DFT results

| Formula | Space group | Case | Functional | Remark | Result |
|---|---|---|---|---|---|
| alpha-Al₂O₃ | R3̄c, rhombohedral | gallium-lanthanum pair (Ga_Al–La_Al), charge +1, spin 1/2, about C1 symmetry, nucleus: Al with 6 O at 1.85 to 1.98 Å, 1.87 Å from the atom with the most spin | HSE06 | the isotropic part lacks core polarization | smallest-magnitude principal component of A(²⁷Al) -12.2 MHz; intermediate-magnitude principal value of the ²⁷Al hyperfine tensor -14.3 MHz; ²⁷Al principal hyperfine constant A_ii (largest in magnitude) -14.9 MHz |
| gas-phase ligand exchange Ru(dmpd)2 + AlCl3 → Ru(dmpd)Cl + Al(dmpd)Cl2 | - | dmpd: 2,4-dimethylpentadienyl | r2SCAN-D4//ωB97X-D3(BJ) | not checked against measurements | 298 K enthalpy of the transition structure for elementary step 1 of 2 on the singlet PES relative to infinitely separated reactants -27.6 kJ mol⁻¹ |